{"compound": "trigonal NbTa2Hf3N6", "space_group": "P3m1, no. 156", "system": "neutral V_Hf (site 2 of 3), simulation box of 48 atoms", "method": "r2SCAN meta-GGA", "DOS near EF (about ±0.4 eV) [states/eV per atom]": 0.285}
{"compound": "Ru2Co2Cu4Al7Cd", "space_group": "Imm2", "system": "middle pair", "method": "MACE-MPA-0 (machine-learned potential)", "energy of the pair relative to the two isolated defects [eV]": -0.890}
{"compound": "tetragonal Al4Co6NiCu", "space_group": "I4/mmm, no. 139", "method": "DFT (PBEsol)", "average volume per atom [Å^3/atom]": 11.1}
{"compound": "IrBiO4", "system": "(001) film, about 7 Å thick (on the ordered crystal's own axes), with Sb for the outermost Bi", "method": "DFT (PBEsol)", "DOS near EF (about ±0.2 eV) [states/eV per atom]": 0.596, "spin polarization P close to the Fermi level [%]": 3.09, "maximum spin magnetic moment on a single atom [μB]": 0.149}
{"compound": "Ti2FeIr", "space_group": "Fm-3m", "system": "(110) surface, 6.4 Å film", "method": "PBEsol+DMFT", "largest local d moment surviving at long times in the paramagnet [μB]": 0.509, "largest unscreened (instantaneous) d-shell local moment [μB]": 1.834, "m*/m_band": 1.352}
{"compound": "tetragonal Hg2CuBSe4", "space_group": "I-4, no. 82", "system": "Cd_Cu, substitution level 1/5", "method": "r2SCAN meta-GGA", "energy of substitution [eV]": -0.09}
{"compound": "tetragonal Al2InIr3", "space_group": "P4/mmm, no. 123", "method": "r2SCAN meta-GGA", "cell length a [Å]": 2.988, "c [Å]": 9.782, "mass density [g/cm3]": 14.18, "mean distance to the closest neighbouring atom [Å]": 2.616, "separation of the closest pair of atoms [Å]": 2.558}
{"compound": "trigonal AlCu2Ag2", "space_group": "P3m1, no. 156", "method": "DFT (PBEsol)", "elastic constant C33 [GPa]": 217.9, "elastic constant C44 [GPa]": 46.02, "ν_VRH": 0.335}
{"compound": "orthorhombic CuAgEuGe2", "space_group": "F222, no. 22", "method": "MACE-MPA-0 (machine-learned potential)", "bulk modulus [GPa]": 68}
{"compound": "triclinic SnPb5SSe5", "space_group": "P1, no. 1", "system": "neutral V_Se (site 2 of 5), 36-atom supercell, elemental reference states", "method": "HSE06 hybrid DFT", "E_f [eV]": 2.44}
{"compound": "LaPd4Ag2", "space_group": "I4/mmm", "method": "DFT (PBEsol)", "DOS near EF (about ±0.4 eV) [states/eV per atom]": 0.403}
{"compound": "rhombohedral GaPdSrBa(11-20) surface", "space_group": "R3m, no. 160", "system": "4.4 Å thick film", "method": "DFT (PBEsol)", "DOS near EF (about ±0.2 eV) [states/eV per atom]": 0.910}